Calculated properties

magnesium boron nitride (Mg3BN3) (P4/mmm, no. 123), point defect Mn_B, site fraction 1/8
functional: r²SCAN
lattice parameter a: 3.093 angstrom
lattice parameter c: 7.850 angstrom
average distance from the dopant site to its 2 nearest neighbors: 1.703 angstrom
lattice volume change on a per-atom basis: 0.618 %

Ba2YSnO6 (Fm-3m)
functional: PBEsol
bulk modulus B0: 127 GPa